First-principles data

Task: estimate the DFT-PBE result for a 2D sheet of TaS₂ (ε_biax = +4% in plane).
Answer: near-Fermi-level density of states (DOS, window half-width ≈ 0.2 eV) 0.642 states/eV per atom and average in-plane stress (tensile positive) 3.848 N/m